Computed values

An ordered monolayer of the sulfonic acid C8H18O3S (R-SO3H → RSO3* + ½ H2, R = octyl) on clean NiAl(110) surface was studied in rev-vdW-DF2 (remark: not checked against measurements; a small difference, which magnifies errors), where its incremental reaction energy per added molecule (3.46 → 4.33 nm⁻², negative if exothermic) equals -2.4 eV.
An ordered monolayer of the aminosilane C15H35NSi (O-H* + R-SiMe2(NMe2) → O-SiMe2R* + HNMe2, R = undecyl) on hexagonal 4H-SiC(0001) with one OH per top-layer Si was studied in rev-vdW-DF2 (remark: not checked against measurements; on the hexagonally stacked one of this polytype's two terraces; a small difference, which magnifies errors; at one density or more, the reference surface relaxed to a lower form), where its incremental reaction energy per added molecule (2.44 → 3.05 nm⁻², negative if exothermic) equals -0.8 eV.